{"compound": "Al9Nb2W", "space_group": "Fmmm, #69", "method": "PET-MAD-S 1.6 (machine-learned potential)", "ΔEf [eV/atom]": -0.40}